First-principles data

At the harmonic transition-state theory on RPBE//rev-vdW-DF2 level, the reaction Ir(MeCp)(chd)* → Ir(cyclo[CH2CHCHCHCHCH])(MeCp)* + H* on Ir(111) (chd: 1,3-cyclohexadiene) (remark: the reactant is unbound in this method, so this means little) shows a log10(k1/s⁻¹), forward step, T = 200 °C of 13.0, a log10(k1/s⁻¹), forward step, T = 300 °C of 13.1 and a log10(k1/s⁻¹), forward step, T = 400 °C of 13.1.
At the DD-PBE0 level, a substitutional nitrogen impurity (N_O) in amorphous In2O3 (at an O site with original In–O bond lengths of 2.12, 2.15, 2.17 and 2.47 Å) (remark: a learned potential made the glass; not checked against measurements, and a related check on crystals missed; a single hole may be bound too weakly; one site in one model; includes a lasting rearrangement of the glass) shows an effective Hubbard correlation energy U of the defect of -0.58 eV.
According to HSE06 on r2SCAN+rVV10 geometries, t-phase ZrO2 (P42/nmc) with 3.12% Sr (cation-site basis) and 1.56% compensating O vacancies (O-site basis) (-1% biaxial strain relative to the polar phase's (001) plane, lowest-energy orientation for this phase, one Zr31SrO63 SQS cell) (remark: the same calculation in r2SCAN+rVV10 missed its lab check) has a ΔE vs. polar Pca21 film of 24.1 meV per formula unit.
At the optB88-vdW//rev-vdW-DF2 level, the elementary step BHCl2* + * → BHCl* + Cl* on Mo(321) (remark: the same calculation in rev-vdW-DF2 missed its lab check) shows an Ea from the adsorbed reactant of 0.05 eV and an apparent activation barrier, referenced to the gas-phase reactant of -2.35 eV.
At the r2SCAN+rVV10 level, the (0001) face of low quartz (SiO2), initially adsorbate-free and closed by Si–O–Si linkages, with HF adsorbed to an areal density of 2.8 nm⁻² (A = 1.44 nm² per surface cell) (remark: a rebuilt layer, which a real surface needn't reach; from a provisional projection) shows an ICOHP(F-Si), mean for added F bonded to 1 Si of -9.25 eV and a mean BO(F–Si) by ICOBI, added F bonded to 1 Si of 0.69.
At the rev-vdW-DF2//r2SCAN+rVV10 level, the reaction [C5H13O2Si]* + Ru(tmm)(CO)3 → [C5H13O2Si]Ru(tmm)(CO)2* + CO (Ru(tmm)(CO)3 = tricarbonyl(trimethylenemethane)ruthenium) at a full inhibitor layer of trimethoxy(propyl)silane (bound by Si(nPr)(OMe)3 + H* → SiC5H13O2* + CH4O; 2.0 per nm²) on amorphous WO3 with 4.1 OH per nm² (a model of tungsten's native oxide) (1.46 nm² cell) (remark: not checked against measurements; an unconfirmed saddle; one patch of a glass that a learned potential made) shows an ETS − E(separated reactants) of 1.62 eV and a reaction barrier from the adsorbed state of 2.11 eV.
At the DFT-r2SCAN level, an O atom (bonded to 3 Ga; 2.77 Å from the defect) at interstitial H (charge -1; as H on metal; nearest metals Ga at 1.5 Å, Ga at 2.1 Å, In at 2.8 Å, Ga at 2.8 Å and In at 2.9 Å) in amorphous In-Ga oxide (In:Ga = 1:2) (remark: such values missed their lab check; a learned potential made the glass; usually not the lowest form at this charge) shows a nuclear quadrupole coupling constant C_Q of ¹⁷O of 5.57 MHz and an EFG asymmetry parameter η of 0.52.
According to ωB97X-D3(BJ), the gas-phase silylation Rh(EtCp)(CO)2 + SiH4 → Rh(SiH3)(CO)2 + EtCpH (EtCpH: 1-ethylcyclopentadiene) has a bond length r(Rh–C) (reactant 1, reacting bond) of 2.22 angstrom, a Mayer bond order of the first reactant's reacting rhodium–carbon bond of 1.67, a q_Hirshfeld(Rh) in the first reactant of 0.21 e, a r(H-Si) for the reacting bond of reactant 2 of 1.48 angstrom and a MBO of the reacting H–Si bond in reactant 2 of 0.96.